Computed values

When Ru diffusion along the coincidence interface of Cu(111) with Ru(0001) (domain matching at 13:12 surface unit cells, 16.1° twist, Ru carrying strains of -2.7% and -2.7%) is calculated with PBEsol (remark: the same calculation in r2SCAN missed its lab check; an idealized interface), the energy of the substitutional Ru above the most stable state of Ru there is 0.00 eV and the energy of the pair of substitutional Ru and a vacancy on Cu sites above the most stable state of Ru there is 0.89 eV. We ran PBEsol on Ru diffusing along the Ir(111)/TiN(111) CSL interface (Ti termination) (near-coincidence 16:13 cell, rotated through 13.9°, TiN layer under 0.8% and 0.8% in-plane strain) (remark: the same calculation in r2SCAN missed its lab check; an idealized interface) and found that its energy of the substitutional Ru above the most stable state of Ru there is 0.00 eV. We ran PBEsol on Ru diffusing along the Cu(111)/TiN(111) CSL interface (Ti termination) (near-coincidence 4:3 cell, rotated through 30°, TiN layer under -2.4% and -2.4% in-plane strain) (remark: the same calculation in r2SCAN missed its lab check; an idealized interface) and found that its energy of the substitutional Ru above the most stable state of Ru there is 0.00 eV and its energy of the pair of substitutional Ru and a vacancy on Cu sites above the most stable state of Ru there is 1.04 eV. When Ru diffusion along the coincidence-site-lattice interface between Cu(111) and N-terminated WC-structured TaN(0001) (near-coincidence 4:3 cell, rotated through 30°, TaN layer under -0.6% and -0.6% in-plane strain) is calculated with PBEsol (remark: the same calculation in r2SCAN missed its lab check; an idealized interface), the energy of the substitutional Ru above the most stable state of Ru there is 0.00 eV and the energy of the pair of substitutional Ru and a vacancy on Cu sites above the most stable state of Ru there is 0.42 eV. When diffusion of ruthenium in bulk iridium is calculated with r2SCAN (remark: this method missed its lab check), the energy of the substitutional Ru above the most stable state of Ru there is 0.00 eV. When diffusion of ruthenium in bulk rhodium is calculated with RPBE (remark: the same calculation in r2SCAN missed its lab check), the energy of the substitutional Ru above the most stable state of Ru there is 0.00 eV.